{"formula": "ordered In0.4Ga0.6P0.6Sb0.4", "sg": "R3m, no. 160", "xc": "PET-OMAD-S (machine-learned potential)", "shear modulus (Hill average) [GPa]": 26.62, "Young's modulus (Hill average) [GPa]": 69.11, "elastic constant C11 [GPa]": 92.61, "elastic constant C12 [GPa]": 38.05, "elastic constant C13 [GPa]": 33.85, "elastic constant C33 [GPa]": 118.0}
{"formula": "In2Ga4TeS3Se2", "sg": "Cm, no. 8", "case": "+4.5% shear strain between [010] and [001]", "xc": "r2SCAN+D3(BJ)", "electron effective mass [electron masses]": 0.27}
{"formula": "ordered KBr0.5I0.5", "sg": "P4/mmm, no. 123", "xc": "DFT-PBEsol", "lowest optical phonon at the zone centre (negative if imaginary) [cm⁻¹]": 32.98, "mean electronic relative permittivity": 2.775, "long-wavelength refractive index (mean over directions)": 1.666, "birefringence (extraordinary less ordinary index)": -0.005}
{"formula": "Hg3PI3", "sg": "Pm", "case": "on the lattice of Hg3AsI3", "xc": "TASK", "electron effective mass [electron masses]": 0.14}